Br₆HfMg (space group P3̄1c) was studied in r²SCAN+rVV10, where its formation energy equals -1.64 eV atom⁻¹.
Within DFT (r2SCAN), K2Cu2ThS4 (space group C2/m) is found to have a theoretical density of 4.51 g/cc, an energy above the convex hull of competing phases of 1 meV/atom and a cohesive energy (E_coh) of 4.45 eV atom⁻¹.
Within DFT (r2SCAN), the (001) surface of Co₂Hf₃Zn₃ (space group Cmcm) is found to have a workfunction of 4.28 eV.
Sc3ZrN4 (space group Pm-3m) was studied in r²SCAN, for its lowest face, where its surface energy equals 1.47 J m⁻² and its Φ equals 2.19 eV.